Calculated properties

Crystal  Space group  Method  R at λ = 450 nm [%]  R at λ = 550 nm [%]  R at λ = 633 nm [%]  R at λ = 650 nm [%]
trigonal HfRu3Ga2  P-3m1  r2SCAN meta-GGA  47  44  47  47
GdSn3  Pm-3m  r2SCAN meta-GGA  69  71  71  72
cubic SrIrP  P213  r2SCAN meta-GGA  53  51  40  40
hexagonal CeNiP  P63/mmc  r2SCAN meta-GGA  41  47  47  47
tetragonal Ta5W4Cr  P4/mmm  r2SCAN meta-GGA  50  48  52  54
trigonal Mg6RhIr2  P-3m1  r2SCAN meta-GGA  46  61  59  60
trigonal Zr2Rh12Si7  P-3  r2SCAN meta-GGA  52  57  58  58
monoclinic Ag7Ga5  C2/m  r2SCAN meta-GGA  75  74  75  76
Mg8SnBi2  C2/m  r2SCAN meta-GGA  70  68  67  66
orthorhombic La2Zn3Ga5  Ibam  r2SCAN meta-GGA  58  59  58  57
tetragonal Ti4Fe  I4/mmm  r2SCAN meta-GGA  54  55  54  53
orthorhombic Hf2Cu2Sn  Cmmm  r2SCAN meta-GGA  49  52  53  52